Calculated properties

compound	symmetry	method	VB spin splitting [meV]	coefficient α of the SOC-induced valence-band spin splitting [eV Å]	spin splitting ΔCB [meV]	spin-splitting coefficient αCB [eV Å]
orthorhombic NaHF₂	Pnnm	r²SCAN + spin-orbit coupling	0.00	0.00	0.00	0.00